First-principles data

gaseous C2F4, name: tetrafluoroethylene; PBE0-D3(BJ)//ωB97X-D3(BJ); first vertical ionization energy: 10.32 eV; IE_ad: 9.69 eV
gaseous MnO3Cl, name: chlorotrioxomanganese; CCSD(T)//ωB97X-D3(BJ) (remark: not checked against measurements; a large triples correction); first vertical ionization energy: 12.88 eV; adiabatic ionization energy (AIE) including structural rearrangement of the cation: 12.14 eV
gaseous InMe3(CO), name: carbonyltrimethylindium; r²SCAN-D4//ωB97X-D3(BJ) (remark: not checked against measurements); first vertical ionization energy: 8.49 eV; IE_ad: 7.60 eV; EA (adiabatic): 0.68 eV; anion VDE: 1.38 eV
gaseous MoCp(CO)(NO), name: carbonyl(cyclopentadienyl)(nitrosyl)molybdenum; ωB97M-V//ωB97X-D3(BJ) (remark: not checked against measurements; the double hybrid and the other functionals disagree); first vertical ionization energy: 7.19 eV; IE_ad: 6.91 eV
gaseous Ag(allyl), name: (allyl)silver; PBE0-D3(BJ)//ωB97X-D3(BJ) (remark: not checked against measurements); first vertical ionization energy: 7.45 eV; IE_ad: 7.06 eV; vertical electron affinity: 0.69 eV; EA (adiabatic): 0.81 eV; anion VDE: 0.81 eV
gaseous SbH2Et, name: ethyldihydridoantimony; PBE0-D3(BJ)//ωB97X-D3(BJ) (remark: not checked against measurements); first vertical ionization energy: 8.90 eV; IE_ad: 8.44 eV
gaseous ZrCl2Br, name: bromodichlorozirconium; PBE0-D3(BJ)//ωB97X-D3(BJ); first vertical ionization energy: 7.98 eV
gaseous AsCl2, name: arsenic dichloride; r²SCAN-D4//ωB97X-D3(BJ) (remark: not checked against measurements); first vertical ionization energy: 8.75 eV; IE_ad: 8.66 eV; vertical electron affinity: 1.38 eV
gaseous Ir(thd), name: (2,2,6,6-tetramethyl-3,5-heptanedionato)iridium; PBE0-D3(BJ)//ωB97X-D3(BJ) (remark: not checked against measurements); first vertical ionization energy: 6.61 eV; IE_ad: 6.59 eV; vertical electron affinity: 0.43 eV
gaseous IrBr2, name: iridium dibromide; CCSD(T)//ωB97X-D3(BJ) (remark: not checked against measurements); first vertical ionization energy: 9.65 eV; vertical electron affinity: 3.07 eV; EA (adiabatic): 3.17 eV; anion VDE: 3.27 eV
gaseous MoCl2I, name: dichloroiodomolybdenum; B2GP-PLYP-D3(BJ)//ωB97X-D3(BJ) (remark: not checked against measurements; spin-contaminated); first vertical ionization energy: 8.74 eV
gaseous GeMe3(CH2Ph), name: (benzyl)trimethylgermane; ωB97M-V//ωB97X-D3(BJ) (remark: not checked against measurements); first vertical ionization energy: 8.24 eV; IE_ad: 7.76 eV